a Ga dangling bond (backed by three N) near the interface of SiO2 on the polar faces of Al0.25Ga0.75N (0.6 Å into the Al0.25Ga0.75N from interface 1, the metal face, (0001), of Al0.25Ga0.75N against SiO2, total charge 0, reaction: Ga• + HCl → Ga-Cl + H) was studied in r2SCAN+rVV10 (remark: one path at one site in one model; the released atom ends up bonded, not free; an end point may not be fully relaxed; may include a change elsewhere in the stack; not checked against measurements), where its relative energy of the final state (zero: separated neutral dangling bond and HCl gas molecule) equals -0.51 eV and its reaction energy at infinite separation of reactants and products equals 0.52 eV.

a Ga dangling bond (backed by two As and one O) near the interface of Al2O3 on cation-terminated In0.5Ga0.5As(001) (0.5 Å into the In0.5Ga0.5As from interface 2, the lower cation-terminated (001) face of In0.5Ga0.5As against Al2O3, total charge 0, reaction: Ga• + HCl → Ga-Cl + H) was studied in LC-ωPBE (remark: one path at one site in one model; the dangling bond's spin starts on another atom; the released atom ends up bonded, not free; the products have a lower arrangement; not checked against measurements), where its relative energy of the final state (zero: separated neutral dangling bond and HCl gas molecule) equals -1.38 eV.

N_2O≡Si dangling bond near the Si(001)/Si<sub>2</sub>N<sub>2</sub>O interface (3.5 Å into the amorphous Si2N2O from interface 1, total charge 0, reaction: Si• + HCl → Si-Cl + H) was studied in RPBE (remark: one path at one site in one model; an end point may not be fully relaxed; the products have a lower arrangement; not checked against measurements), where its relative energy of the final state (zero: separated neutral dangling bond and HCl gas molecule) equals 2.20 eV.